Simulation summary

Task: estimate the optB88-vdW result for FeCo₄ in C2/m, no. 12 (ε_[100] = +3%, uniaxial).
Answer: calculated band gap 0.00 eV

Task: estimate the HSE06+D3(BJ) result for ordered Mg₀.₅Zn₀.₅O in R-3m, no. 166 (ε_[11-20] = -0.5%, uniaxial).
Answer: calculated band gap 4.05 eV
In experiments on Mg0.5Zn0.5O (alloy), the band gap is 4.5 eV (film, metastable solid solution).

Task: estimate the PBEsol result for ordered Ba₀.₅Sr₀.₅ZrO₃ in Amm2, no. 38.
Answer: calculated band gap 3.25 eV

Q: What does r2SCAN+rVV10 give for a 2D form of ScTeCl?
A: The calculated band gap is 2.32 eV.

Task: estimate the PW91 result for GaB₂N₂P in P3m1, no. 156 (at 15 GPa).
Answer: calculated band gap 0.42 eV

Task: estimate the PBE result for ScIn3B3 in R3m (+4.5% biaxial strain in the (0001) plane).
Answer: calculated band gap 0.00 eV

Q: What does HSE06+D3(BJ) give for ordered Mg₀.₂₅Cd₀.₅Hg₀.₂₅Te in Cm, no. 8 (ε_[001] = -1.2%, uniaxial)?
A: The calculated band gap is 1.48 eV.

Task: estimate the r²SCAN result for WTi₃Si₄ in Pmm2, no. 25.
Answer: calculated band gap 0.00 eV